Simulation summary

| crystal | symmetry | functional | result |
|---|---|---|---|
| Ba2SrCaCu | P4/mmm | DFT-r2SCAN | Ba 5d projected DOS at the Fermi level (states/eV per Ba atom) 0.94; Sr 4d projected DOS at the Fermi level (states/eV per Sr atom) 0.86; Ca 3d projected DOS at the Fermi level (states/eV per Ca atom) 0.33; Cu 3d projected DOS at the Fermi level (states/eV per Cu atom) 0.035 |
| Ca3PdPt2 | Cmmm | DFT-r2SCAN | Ca 3d projected DOS at the Fermi level (states/eV per Ca atom) 0.17; Pd 4d projected DOS at the Fermi level (states/eV per Pd atom) 0.12; Pt 5d projected DOS at the Fermi level (states/eV per Pt atom) 0.15 |
| La2MgIr2Al | Ibam | DFT-r2SCAN | La 5d projected DOS at the Fermi level (states/eV per La atom) 0.78; La 4f projected DOS at the Fermi level (states/eV per La atom) 0.089; Ir 5d projected DOS at the Fermi level (states/eV per Ir atom) 0.31; Al 3p projected DOS at the Fermi level (states/eV per Al atom) 0.42 |
| Ta6AlGe | Pm-3 | DFT-r2SCAN | Ta 5d projected DOS at the Fermi level (states/eV per Ta atom) 1.46; Al 3p projected DOS at the Fermi level (states/eV per Al atom) 0.48; Ge 4s projected DOS at the Fermi level (states/eV per Ge atom) 0.042; Ge 4p projected DOS at the Fermi level (states/eV per Ge atom) 0.24 |